{"compound": "SrHfZnCd3Sb4", "space_group": "Pm", "method": "PBEsol", "density [g/cm³]": 7.529, "mean distance to the nearest neighbour [Å]": 2.874, "lattice constant a [Å]": 7.038, "lattice constant b [Å]": 4.971, "lattice constant c [Å]": 7.287, "β of the conventional cell [°]": 91.01}
{"compound": "Ge2Si", "space_group": "C2/m", "system": "Al substituting for Si, 12.5% Al", "method": "PBEsol", "lattice constant a [Å]": 13.19, "lattice constant b [Å]": 3.968, "lattice constant c [Å]": 5.604, "mean distance from the doped site to its 4 nearest neighbours [Å]": 2.450, "change in volume per atom [%]": 0.950}
{"compound": "rutile tungsten dioxide", "space_group": "P4_2/mnm", "system": "(001) face, 6.8-Å-thick slab", "method": "PBE", "mean distance to the nearest neighbour [Å]": 1.942, "distance between the film's outermost nuclei [Å]": 5.231, "shortest distance between two atoms [Å]": 1.910}
{"compound": "CrFeNi4S8", "space_group": "F-43m", "method": "SevenNet-l3i5 (machine-learned potential)", "shear modulus (Hill average) [GPa]": 20.40, "Young's modulus (Hill average) [GPa]": 57.76, "highest zone-centre vibration of the computed cell [cm⁻¹]": 375.3, "energy of mixing from FeNi2S4 and CrNi2S4 in the Fd-3m structure [meV/atom]": 10.28}
{"compound": "Sn3GeO8", "space_group": "Pmm2", "system": "neutral Sn vacancy (site 6 of 6), 24-atom cell, from the pure elements", "method": "PW91", "remark": "doubtful: it includes the strain energy of another functional's geometry", "defect formation energy [eV]": 11.45}
{"compound": "PbSe2Sn", "space_group": "P4/mmm", "method": "PBE0", "remark": "doubtful: it includes the strain energy of another functional's geometry", "energy of mixing from PbSe and SnSe in the Fm-3m structure [meV/atom]": 12.66}
{"compound": "α-Ti", "space_group": "P63/mmc", "system": "(0001) surface, 7.0 Å film", "method": "MEAM (force field)", "surface energy [J/m²]": 2.14, "experiment": "Ti (P63/mmc): mean surface energy = 1.7 J/m²"}
{"compound": "Mo2Se3Te", "space_group": "P3m1", "system": "Sb(Mo) defect (next to 3 Se and 3 Te), 1 of 8 replaced", "method": "PET-OMat-S+D3(BJ) (machine-learned potential)", "substitution energy [eV]": 3.68}
{"compound": "HgMgS2", "space_group": "R3m", "method": "HSE06@PBE", "calculated band gap [eV]": 1.78}
{"compound": "BaHfO6SrTi", "space_group": "F-43m", "method": "PBE", "elastic Debye temperature [K]": 534.5}
{"compound": "AsNbPTa", "space_group": "Imm2", "system": "(010) face, 5.2-Å-thick slab", "method": "PBE", "surface energy [J/m²]": 2.54}
{"compound": "Cd6S5Se", "space_group": "P3m1", "system": "As substituting for Se, 1 in 4", "method": "PBEsol", "remark": "doubtful: the moment doesn't fit the electron count, so bands are partly filled on this k-mesh", "net spin moment of the cell [μB]": 0.556, "largest spin moment on one atom [μB]": 0.145}